Simulation summary

We ran r²SCAN on r²SCAN+rVV10 geometries on a surface Hf atom (bonded to 6 O, and to Cl of the adsorbate; 1.3 Å below the adsorbate-free surface's top heavy atom; one of 2 alike) beside reacted SiH3Cl (split into SiH3 (on O) and Cl (on Hf)) on clean m-HfO$_{2}$($\bar{1}$11) (θ = 0.76 nm⁻²) (remark: other products may be lower) and found that its Bader charge on Hf in the ground state is 2.62 e, its Bader atomic charge q(Hf) in the core-hole final state, hole charge counted is 2.74 e and its range of initial-state Hf 4f7/2 core-level shifts among like atoms (max − min) is 0.22 eV.